Computed values

bare Ru(0001) surface versus a methylated amorphous SiO₂ surface used to model SiOCH, with 2.8 Si-CH₃ and 1.4 OH per nm², initial uptake of RuO4 after the inhibitor hexafluoroacetylacetone (enol) (100 Pa; a full layer wherever it stays), precursor gas at 10 Pa; transition-state theory on rev-vdW-DF2//r²SCAN+rVV10 (no better than guessing on published processes) (remark: this method missed its lab check on sticking probabilities; first steps on ideal surfaces, not a film's selectivity; one patch of a glass that a learned potential made; the slab may have a lower form; this approach missed its lab check on selectivity; uptake on Ru(0001) is rough; uptake on SiOCH may be too low); log10 of the uptake rate ratio of Ru(0001) to SiOCH at 150 °C 4.3; log10 of the uptake rate ratio of Ru(0001) to SiOCH at 250 °C 3.6; log10 of the uptake rate ratio of Ru(0001) to SiOCH at 350 °C 3.1